DFT-PBEsol predicts that NaTiNBr in R3m (+3% biaxial (0001) strain at constant perpendicular cell length) has a ⟨vF⟩ of 1.493 10⁵ m/s, a maximum spin magnetic moment on a single atom of 0.697 μ_B, a total energy per atom referenced to zero strain of 17.91 meV per atom and a direction-averaged in-plane stress σip (positive for tension) of 6.143 GPa.

DFT-PBEsol predicts that L11 NiCu has a ⟨vF⟩ of 3.478 10⁵ m/s.

DFT-PBEsol predicts that GaAlNAs in P3m1 (-2.4% biaxial strain in the (0001) plane, other dimensions held) (remark: doubtful) has a ⟨vF⟩ of 4.547 10⁵ m/s.

PBE+D3(BJ) predicts that Pb2CGe in P-4m2 (remark: doubtful) has a ⟨vF⟩ of 4.341 10⁵ m/s.